First-principles data

Ta₉V₃Nb₂ [P1, no. 1] by DFT-r2SCAN -> avg. distance from V to its 8 NNs 2.784 Å